Simulation summary

DFT (PBEsol) gives a (1 0 1) slab of Ag3Cu2 (P4/mmm) (film thickness 11.1 Å) a density of states within about 0.2 eV of the Fermi level of 0.291 states/eV per atom.
MACE-MPA-0 (machine-learned potential) predicts that Zr2TiN3 (P-62c) has a formation energy of -1.36 eV per atom.
r2SCAN meta-GGA predicts that InMg3O (Pm-3m) has a bulk modulus of 74 GPa.
DFT-LDA gives Sb2Te5 (C2/m) a volume of 32.3 Å³ per atom.